Calculated properties

crystal & space group & system & functional & remark & result \\
\hline
initially bare Rh(100), after adsorbing 27.9 O per nm² & - & 1.15 nm² cell & rev-vdW-DF2//r2SCAN+rVV10 & a rebuilt layer, which a real surface needn't reach; r2SCAN+rVV10 missed its lab check on level shifts & E$_{vac}$ − E$_F$ 7.15 eV; work function change upon surface modification 1.77 eV \\
F_O in amorphous In-Ga-Zn-O (In:Ga:Zn = 3:1:2) & - & at an O site originally bonded to Ga at 1.90 Å, In at 2.04 Å, In at 2.20 Å & DD-PBE0 & a learned potential made the glass; not checked against measurements; one site in one model & charge-state transition level (1−/1+) under the CBM -0.59 eV \\
PtSi & Pnma & random distribution of interstitial oxygen, 3.0 per 100 lattice sites & PBEsol & the perfect host distorts too; many defects may have changed form on relaxing & typical O–O nearest-neighbor distance 5.20 angstrom; typical interatomic distance from oxygen to the closest platinum atom 2.14 angstrom; typical interatomic distance from oxygen to the closest silicon atom 1.67 angstrom; typical Pt–Pt nearest-neighbor distance 2.85 angstrom; typical interatomic distance from platinum to the closest silicon atom 2.40 angstrom; typical Si–Si nearest-neighbor distance 2.82 angstrom \\
the reaction 9 NiSi2(s) + Ni(CH2CHCH2)Cp(g) → 10 NiSi(s) + 8 SiC(s) + 5 H2(g) & - & - & r2SCAN+rVV10//rev-vdW-DF2 & this method missed its lab check, putting depositions too far uphill & ΔE$_{elec}$ of reaction -6.74 eV; Δ$_r$G at 200 °C, p$_i$ = 1 bar for every gas -9.21 eV; Δ$_r$G at 300 °C, p$_i$ = 1 bar for every gas -9.51 eV; Δ$_r$G at 400 °C, p$_i$ = 1 bar for every gas -9.82 eV \\
NbRh & P2/m & r2SCAN structure, axes b < a < c & HSE06 & the lattice has imaginary phonons at 295 K in one or more functionals & average carrier speed at the Fermi level 5.49 ×10⁵ m/s \\
MoP & P-6m2 & copper dopant on a phosphorus site (Cu$_{\mathrm{P}}$) & r2SCAN & not checked against measurements & E$_{sol}$(Cu), μ_Cu = E$_{bulk}$(Cu), μ_P = E$_{bulk}$(P) 2.71 eV \\
amorphous phase of SiO$_2$ & - & reaction Si-O + H2S → Si-SH + H-O of one molecule with one Si-O bond, at one 1.64 Å bond picked for a low transition state, with the attacked Si bonded to 4 O, and the leaving O to 2 Si at an angle of 128° to the bond & r2SCAN on r2SCAN+rVV10 geometries & not checked against measurements; a learned potential made the glass & reactant complex energy with respect to the isolated molecule and the empty glass -0.09 eV \\
Ga-terminated GaAs(001) capped with Al$_2$O$_3$ & - & O atom (bonded to 3 Al at 1.78 to 1.87 Å; 6.0 Å into the amorphous Al2O3 from the interface) in a stack & HSE06 & one small model of the interface & oxygen partial atomic charge (IAO scheme, ground state) -0.91 e \\